DFT results

1. InGaZnO4 (P2/m), Al on Ga's site next to Si on Ga's site, Ga and Zn ordered in rows, charge +1, C1 but nearly Cs symmetry, atom: the defect's Al, with 4 O as neighbours: r2SCAN largest eigenvalue of the on-site force-constant matrix (all other atoms held fixed) 30.3 eV/Å², on-site force constant along the intermediate principal axis (all other atoms fixed) 25.5 eV/Å², lowest eigenvalue of the single-atom Hessian (all other atoms frozen) 17.9 eV/Å²
2. monoclinic hafnium oxide (P21/c, #14), interstitial hydrogen atom next to a silicon atom occupying a hafnium lattice site (H_i–Si_Hf), charge -1, C1 symmetry, atom: the defect's Si, with 1 H and 3 O as neighbours: r2SCAN largest eigenvalue of the on-site force-constant matrix (all other atoms held fixed) 50.7 eV/Å², on-site force constant along the intermediate principal axis (all other atoms fixed) 41.8 eV/Å², lowest eigenvalue of the single-atom Hessian (all other atoms frozen) 33.8 eV/Å²
3. diamond cubic silicon, substitutional nitrogen atom next to a substitutional carbon atom (N_Si–C_Si), charge 0, C3v symmetry, atom: the defect's N, with 3 Si as neighbours: r2SCAN largest eigenvalue of the on-site force-constant matrix (all other atoms held fixed) 19.4 eV/Å², on-site force constant along the intermediate principal axis (all other atoms fixed) 19.1 eV/Å², lowest eigenvalue of the single-atom Hessian (all other atoms frozen) 5.89 eV/Å²
4. wurtzite gallium nitride, nitrogen interstitial (N_i), charge +2, C1 but nearly Cs symmetry, atom: the defect's N, with 1 N and 2 Ga as neighbours: r2SCAN largest eigenvalue of the on-site force-constant matrix (all other atoms held fixed) 84.9 eV/Å², on-site force constant along the intermediate principal axis (all other atoms fixed) 7.62 eV/Å², lowest eigenvalue of the single-atom Hessian (all other atoms frozen) 2.03 eV/Å²